B on Si's site in 4H-SiC (P63mc) (on the 2b site with 4 C neighbours at a mean 1.89 Å) was studied in r2SCAN with HSE06 band edges (remark: this method missed its lab check), where its upper limit of the stable charge-state range equals 0.00 e and its minimum stable charge state equals -1 e. the gas-phase dissociation Si(OEt)3 → Si(OEt)2 + OEt was studied in B2GP-PLYP-D3(BJ)//ωB97X-D3(BJ) (remark: not checked against measurements; a structure keeps a stray imaginary mode), where its energy required to break the bond at T = 0 K equals 2.85 eV. Within HSE06-D3(BJ)//r2SCAN+rVV10, HfCl4 adsorbed on a full inhibitor layer of CF3COOH (bound by CF3COOH + OH* → C2O2F3* + H2O; 3.4 per nm²), less one molecule per cell, on OH-terminated amorphous SiO2 (4.1 OH nm⁻²) (simulation cell cross-section 1.45 nm²) (remark: not checked against measurements; one patch of a glass that a learned potential made; the slab has a lower form) is found to have an E_ads of the molecule (negative = bound) of -0.91 eV. Within ωB97X-D3(BJ), gaseous SnH2(tBu)⁺ (singlet, cation of: (tert-butyl)dihydridotin) is found to have a net Hirshfeld charge on the Sn atom of 0.81 e, a Hirshfeld atomic charge of each terminal H bound to the Sn centre of -0.02 e and a Hirshfeld partial charge of the t-Bu group of 0.23 e. Within r2SCAN+rVV10, O3 adsorbed on bare monoclinic HfO2(001) (coverage 0.95 per nm², intact) (remark: the surface is metastable, as it has a lower form; at best metastable, as a reacted form is lower in r2SCAN+rVV10; a bond of the surface opens) is found to have a shortest O-Hf bond length between adsorbate and surface of 2.09 Å, a shortest O(ads)–O(surf) bond of 1.47 Å and a largest adsorption-induced change in O-O bond length of 0.255 Å. the reaction Al(hfac)(CH3)* → Al(CH3)* + hfac* on Cu(111) (hfac: hexafluoroacetylacetonate) was studied in rev-vdW-DF2 (remark: this method puts whole depositions too far uphill), where its ΔE of reaction with adsorbates at infinite separation equals 1.68 eV. One NH3 molecule in Si40O40N18C10H14 model of amorphous SiOCN with 11 at.% hydrogen (most stable site in a single supercell, center 1.99 Å from the nearest unperturbed host atom, shortest guest–host distance d(N–H) = 1.87 Å, static) was studied in r2SCAN+rVV10 (remark: the glass is a bond-switching model), where its highest harmonic eigenfrequency of the guest with the glass immobilised equals 3540 cm^-1, its harmonic vibrational frequency of the guest's 2nd highest mode with the glass atoms frozen equals 3540 cm^-1, its ω_harm of the guest (3rd highest mode, fixed host) equals 3430 cm^-1, its ω_harm of the guest (4th highest mode, fixed host) equals 1650 cm^-1, its ω_harm of the guest (5th highest mode, fixed host) equals 1630 cm^-1 and its ω_harm of the guest (6th highest mode, fixed host) equals 1130 cm^-1. solid Zn(C11H22N2OPS)2 (C11H22N2OPS has SMILES CC(C)P([S-])(=NC(=O)N1CCCC1)C(C)C) (molecular crystal, space group P-1, 2 formula units per primitive cell) was studied in PBE0-D4//rev-vdW-DF2 (remark: the same calculation in rev-vdW-DF2 missed its lab check on differences between like compounds; melting and decomposition are ignored; this method overstates metal-organics' vapor pressures, on average over tenfold; a very soft mode may overstate the entropy and pressure), where its log10 of the vapor pressure in Pa at 25 °C equals -7.9, its log10 of the vapor pressure in Pa at 200 °C equals 3.1, its log10 of the vapor pressure in Pa at 250 °C equals 4.9, its log10 of the vapor pressure in Pa at 300 °C equals 6.3 and its solid–vapour equilibrium temperature at 1 Torr equals 450 K. the aqueous cleavage of the Si-O bond of SiF-O at a corner of the cage Si4O6, whose other corners bear H (a cluster model of SiO2) by OH⁻ (3 further explicit waters, etchant at 1 mol/L, associative path) was studied in LC-ωPBE-D3(BJ)/SMD//B3LYP-D4 (remark: this method missed its lab check), where its ΔG of the reactant complex vs. separated reactants (25 °C) equals 39.0 kJ mol⁻¹, its Gibbs energy of activation for TS1 measured from the separated reactants (Si-O formation and H transfer, 25 °C) equals 42.6 kJ mol⁻¹, its Gibbs free energy of the intermediate (adduct) relative to the separated reactants at 25 °C equals -65.6 kJ mol⁻¹, its free energy of the second transition state (Si–O bond breaking) relative to the isolated reactants at 25 °C equals -58.7 kJ mol⁻¹ and its Gibbs energy ΔG of the post-reactive complex relative to the reactants at infinite separation (25 °C) equals -120.3 kJ mol⁻¹. The reaction SiH4(g) → SiH3* + H* (dissociative adsorption; SiH3 goes to the N atom and H to the Ga atom) at two bonded surface atoms (bare Ga and bare N) on clean (10-10) surface of GaN (periodic surface cell, 1.32 nm²) was studied in transition-state theory on HSE06-D3(BJ)//r2SCAN+rVV10 (remark: r2SCAN+rVV10 missed its lab check on barriers), where its log10 r (r in s⁻¹ per free site), from the gas phase at 1 Torr and 700 °C equals 4.4, its log10 r (r in s⁻¹ per free site), from the gas phase at 1 Torr and 900 °C equals 4.1, its log10 r (r in s⁻¹ per free site), from the gas phase at 1 Torr and 1100 °C equals 4.0, its log₁₀ of the first-order rate constant for reaction from the adsorbed state, in s⁻¹, at 700 °C equals 11.0, its log₁₀ of the first-order rate constant for reaction from the adsorbed state, in s⁻¹, at 900 °C equals 11.2 and its log₁₀ of the first-order rate constant for reaction from the adsorbed state, in s⁻¹, at 1100 °C equals 11.2. Within r2SCAN on r2SCAN+rVV10 geometries, reacted SiH4 (split into SiH2 (on Ir and O) and 2 × H (on Ir)) on Ir(111)-(2×2) with 0.25 ML of O in fcc sites (adsorbed at an areal density of 0.98/nm²) (remark: other products may be lower) is found to have a work function (WF) of the surface with the adsorbed species of 5.50 eV. Within B2GP-PLYP-D3(BJ)//ωB97X-D3(BJ), the gas-phase ion-pair formation e⁻ + BH2(NEtMe) → BH2⁻ + NEtMe⁺ (rearranged) + e⁻ (remark: not checked against measurements; a ground state's spin is unsure) is found to have a thermodynamic threshold energy at 0 K of 10.58 eV.